Crystal; Space group; Theory; Heat of formation [eV/atom]
C9H18ClN; P21; r2SCAN+rVV10; -0.17
CoTeSe; P3m1, #156; r2SCAN+rVV10; -0.22
Hf5NbRh4; P4/mmm; r2SCAN; -0.72
MgCu4Al8; I4/mmm, #139; r2SCAN; -0.15
SrScO(AsO4); C2/c, #15; r2SCAN; -2.76
K2UI4Br2; C2/m, #12; r2SCAN+U; -1.53
Ta5Nb4Au2; P-1, #2; r2SCAN; -0.03
Y6PuO12; R-3, #148; r2SCAN; -3.69